DFT results

With r2SCAN, we obtain for Na3Cd2IrO6 [C2/m] an interband imaginary permittivity ε″ at 3 eV of 1.8 and an interband imaginary permittivity ε″ at 5 eV of 2.5. Calculations on Zr5Si4 [P6_3/mcm] with r2SCAN yield an interband imaginary permittivity ε″ at 3 eV of 15 and an interband imaginary permittivity ε″ at 5 eV of 12.